First-principles data

* TiSi₂C₃ (space group Cm): evGW0@r2SCAN calculated maximum gap around the Fermi energy 2.510 eV, calculated occupied-unoccupied gap 2.510 eV
* Ba3MoO6 (space group C2/m), Lu substituting for Ba (6-fold site), 1 in 12: DFT-PBEsol (remark: doubtful: the moment doesn't fit the electron count, so bands are partly filled on this k-mesh) calculated maximum gap around the Fermi energy 2.010 eV, calculated occupied-unoccupied gap 0.000 eV
* ordered Ga₀.₃₇₅Al₀.₆₂₅As₀.₈₇₅Sb₀.₁₂₅ (space group Cm): AK13 calculated maximum gap around the Fermi energy 1.786 eV, calculated occupied-unoccupied gap 1.786 eV
* Rb₂GeF₆ (space group P6₃mc), neutral missing fluorine atom (5-fold site), 36-atom cell: DFT-HSE06 calculated maximum gap around the Fermi energy 4.123 eV, calculated occupied-unoccupied gap 2.081 eV, total spin magnetic moment of the cell 1 Bohr magnetons, maximum spin magnetic moment on a single atom 0.169 Bohr magnetons
* ZrI₂, substitutional bromine on the iodine site (site 1 of 2) in a sheet, 1 in 24: HISS (remark: doubtful: the step to a band edge, which was taken from another method's bands, may not hold here) calculated maximum gap around the Fermi energy 0.831 eV, calculated occupied-unoccupied gap 0.831 eV
* ordered SiS₁.₅Se₀.₅ (space group Cm), substitutional oxygen on the sulfur site (site 1 of 3), 4.17% O: r2SCAN+D3(BJ) calculated maximum gap around the Fermi energy 2.865 eV, calculated occupied-unoccupied gap 2.865 eV
* CdIn₂O₄ (space group I4₁/amd), substitutional chromium on the cadmium site, 1 in 4: DFT-HSE06 calculated maximum gap around the Fermi energy 1.143 eV, total spin magnetic moment of the cell 4 Bohr magnetons, maximum spin magnetic moment on a single atom 3.611 Bohr magnetons
* kesterite Cu2ZnSnSe4 (space group I-4), Cr substituting for Sn, 20% Cr: DFT-HSE06 calculated maximum gap around the Fermi energy 0.520 eV, calculated occupied-unoccupied gap 0.520 eV, total spin magnetic moment of the cell 2 Bohr magnetons, maximum spin magnetic moment on a single atom 3.088 Bohr magnetons [experiment: undoped Cu2ZnSnSe4 (I-4): band gap 1.0 eV (direct)]
* TaCl₃Br (space group Immm), substitutional sulfur on the bromine site, 1 in 8: r2SCAN+D3(BJ)-ATM calculated maximum gap around the Fermi energy 0.876 eV, calculated occupied-unoccupied gap 0.876 eV
* SnSi11 (space group C222), neutral F interstitial, 24-atom cell: DFT-HSE06 calculated maximum gap around the Fermi energy 0.434 eV, calculated occupied-unoccupied gap 0.000 eV
* CuAs7PS7Br (space group P21/c): r2SCAN+D3(BJ) calculated maximum gap around the Fermi energy 2.062 eV, calculated occupied-unoccupied gap 2.062 eV
* ZnSiO₃ (space group Pnc2): LDA+U calculated maximum gap around the Fermi energy 3.070 eV, calculated occupied-unoccupied gap 3.070 eV